Formula, Symmetry, Functional, Remark, net spin moment [μB/atom]
SrCuScS3, P21/m, HSEsol, -, 0.00
HfSiTe4, Cmc21, r²SCAN+rVV10, -, 0.00
MgCo2Sn, I4/mmm, r²SCAN, -, 0.00
GdPt2Cd5, Pmmn, r²SCAN, -, 0.00
NdCoGa, Pnma, PBE, 4f moments left out, 0.00
TmPt2In, Fm-3m, PBE, 4f moments left out, 0.00
SrCuAs, P63/mmc, r²SCAN, -, 0.00
half-Heusler LiGaSn, -, r²SCAN, -, 0.00